amorphous InGaZnO4 of low density (5.24 g/cm³), O atom (bonded to 1 In, 1 Ga and 1 Zn; 3.51 Å from the defect) at interstitial H (charge +1; as a hydroxyl; nearest metals Zn at 2.4 Å, In at 2.6 Å, In at 2.9 Å, In at 3.1 Å and Ga at 3.2 Å) by LAK on r2SCAN geometries (remark: such values missed their lab check; a learned potential made the glass) -> C_Q (e²qQ/h) of ¹⁷O 5.20 MHz